Calculated properties

formula, symmetry, case, method, electron-phonon resistivity at 300 K [uOhm cm]
MoWTaHf, "Pm, No. 6", on the lattice of TiTaWMo, PBEsol, 13.6
HfVTi2N4, Pmm2, -, r²SCAN, 54.8
InHf2S, "R3m, No. 160", -, PBEsol, 38.9
Nb2W5Ta, "I4/mmm, No. 139", -, PBEsol, 3.7